Simulation summary

K2GeI6 (No. 87) was studied in r2SCAN, where its density equals 4.240 g/cm³, its mean distance to the nearest neighbour equals 2.987 Å, its lattice constant a equals 7.626 Å, its lattice constant c equals 12.29 Å and its mean distance from the I site to its first shell of neighbours equals 2.778 Å.
Within HSE06+D3, AsF3 (P63) (at 4 GPa) is found to have a density of 3.924 g/cm³, a mean distance to the nearest neighbour of 1.758 Å and a mean distance from the As site to its 3 nearest neighbours of 1.758 Å.
Mg4S2SeTe (P3m1) was studied in r2SCAN, where its density equals 2.939 g/cm³, its mean distance to the nearest neighbour equals 2.512 Å, its lattice constant a equals 4.203 Å, its lattice constant c equals 27.17 Å and its mean distance from the Mg site to its 4 nearest neighbours equals 2.571 Å.
HfV3O8 (No. 12) was studied in r2SCAN, where its density equals 6.093 g/cm³, its mean distance to the nearest neighbour equals 1.930 Å, its lattice constant a equals 9.108 Å, its lattice constant b equals 6.000 Å, its lattice constant c equals 4.582 Å and its β of the conventional cell equals 90.70 °.
Ti2AlSi2 (Immm) was studied in r2SCAN, where its density equals 3.981 g/cm³, its mean distance to the nearest neighbour equals 2.472 Å, its lattice constant a equals 3.814 Å, its lattice constant b equals 5.362 Å, its lattice constant c equals 7.296 Å and its mean distance from the Ti site to its 15 nearest neighbours equals 2.954 Å.
Au3InSn3 (No. 148) was studied in r2SCAN, where its density equals 10.07 g/cm³, its mean distance to the nearest neighbour equals 2.783 Å, its lattice constant a equals 8.091 Å, its lattice constant c equals 18.53 Å and its mean distance from the In site to its 9 nearest neighbours equals 3.084 Å.
TaMo2Se2Te4 (No. 156) was studied in r²SCAN+rVV10, where its density equals 7.606 g/cm³, its mean distance to the nearest neighbour equals 2.682 Å, its lattice constant a equals 3.511 Å, its lattice constant c equals 21.30 Å and its mean distance from the Ta site to its 6 nearest neighbours equals 2.610 Å.
La4AgAuGa4 (Cm) was studied in PBEsol, where its density equals 7.829 g/cm³, its mean distance to the nearest neighbour equals 2.833 Å, its lattice constant a equals 10.80 Å, its lattice constant b equals 4.613 Å, its lattice constant c equals 11.06 Å and its β of the conventional cell equals 118.7 °.